formula & symmetry & system & functional & remark & hole mass (harmonic mean over directions) [m_e] \\
\hline
cadmium manganese telluride CdMnTe$_{2}$ & #8 & +0.75% (001) biaxial strain & PBE & doubtful & 0.327 \\